Simulation summary

GeSe, two-dimensional structure, in the GeS lattice by PBEsol (remark: doubtful: the gap is so narrow that the bands may be crossed or inverted) -> calculated smallest direct gap 0.756 eV